Ga3AlP4 (P-43m), Re on Ga's site, an ordered alloy by HSE06 -> distance from the Re atom to its nearest neighbour, P (charge +2) 2.30 Å, displacement of the Re atom from the lattice site (charge +2) 0.01 Å, distance from the Re atom to its nearest neighbour, P (charge +1) 2.30 Å, displacement of the Re atom from the lattice site (charge +1) 0.01 Å, distance from the Re atom to its nearest neighbour, P (charge 0) 2.30 Å, displacement of the Re atom from the lattice site (charge 0) 0.01 Å